According to r2SCAN+rVV10, the reaction Ru(tmm)(CO)3 → Ru(tmm)(CO)2* + CO* (Ru(tmm)(CO)3 = tricarbonyl(trimethylenemethane)ruthenium) at a full inhibitor layer of hexanethiol (bound by HexSH → C6H13S* + ½ H2; 6.1 per nm²), less one molecule per cell, on bare Cu(111) (1.48 nm² cell) (remark: an unconfirmed saddle; the inhibitors move aside, over an unknown barrier) has a q_Bader of the reacting Cu atom at the transition state of 0.14 e, a q_Bader of the reacting Ru atom at the transition state of 0.71 e and a q_Bader of the reacting C atom at the transition state of 0.76 e.